Calculated properties

When Al6ZnAg3 (space group P-3m1) is calculated with r²SCAN, the reflectivity at 450 nm is 81 %, the reflectivity at 550 nm is 82 %, the reflectivity at 633 nm is 83 % and the reflectivity at 650 nm is 83 %.
We ran r²SCAN on PdY2Ge3 (space group P6/mmm) and found that its reflectivity at 450 nm is 48 %, its reflectivity at 550 nm is 51 %, its reflectivity at 633 nm is 51 % and its reflectivity at 650 nm is 50 %.
When Ga3Ni2Fe (space group P4/mmm) is calculated with r²SCAN, the reflectivity at 450 nm is 48 %, the reflectivity at 550 nm is 50 %, the reflectivity at 633 nm is 52 % and the reflectivity at 650 nm is 53 %.
We ran r²SCAN on Cu2YGeSi (space group I4mm) and found that its reflectivity at 450 nm is 49 %, its reflectivity at 550 nm is 47 %, its reflectivity at 633 nm is 52 % and its reflectivity at 650 nm is 52 %.
We ran r²SCAN on AlAg2Ba2 (space group C2/c) and found that its reflectivity at 450 nm is 49 %, its reflectivity at 550 nm is 63 %, its reflectivity at 633 nm is 64 % and its reflectivity at 650 nm is 64 %.
We ran r²SCAN on Zn2Mg15Y2 (space group R-3m) and found that its reflectivity at 450 nm is 77 %, its reflectivity at 550 nm is 75 %, its reflectivity at 633 nm is 74 % and its reflectivity at 650 nm is 74 %.
We ran r²SCAN on AlB2-type YbB2 and found that its reflectivity at 450 nm is 42 %, its reflectivity at 550 nm is 41 %, its reflectivity at 633 nm is 47 % and its reflectivity at 650 nm is 50 %.
When Pd8Al2Sb (space group C2/m) is calculated with r²SCAN, the reflectivity at 450 nm is 50 %, the reflectivity at 550 nm is 56 %, the reflectivity at 633 nm is 59 % and the reflectivity at 650 nm is 59 %.
We ran r²SCAN on Ir3Rh2La2B4 (space group Fmmm) and found that its reflectivity at 450 nm is 43 %, its reflectivity at 550 nm is 49 %, its reflectivity at 633 nm is 55 % and its reflectivity at 650 nm is 56 %.
We ran r²SCAN on InZn4Cu15 (space group P4/mmm) and found that its reflectivity at 450 nm is 47 %, its reflectivity at 550 nm is 69 %, its reflectivity at 633 nm is 88 % and its reflectivity at 650 nm is 91 %.
When InAu5Mg6 (space group Immm) is calculated with r²SCAN, the reflectivity at 450 nm is 88 %, the reflectivity at 550 nm is 89 %, the reflectivity at 633 nm is 88 % and the reflectivity at 650 nm is 88 %.
We ran r²SCAN on AuPt4Sr2Si3 (space group P-4m2) and found that its reflectivity at 450 nm is 53 %, its reflectivity at 550 nm is 52 %, its reflectivity at 633 nm is 59 % and its reflectivity at 650 nm is 60 %.